Simulation summary

| compound | case | method | remark | average Mg polar off-centering along a [Å] | average b-axis polar displacement of magnesium atoms [Å] | average polar displacement of Mg along c [Å] | ionic polarization calculated from formal charges [μC/cm²] |
|---|---|---|---|---|---|---|---|
| rocksalt MgO with 4 Mg replaced by Be in a supercell of 16 formula units | one quasi-random cell, stress-free, space group P1, pseudocubic axes a ≤ b ≤ c | PBEsol | not checked against measurements; includes local shifts around the defects | 0.046 | 0.051 | 0.074 | 50.6 |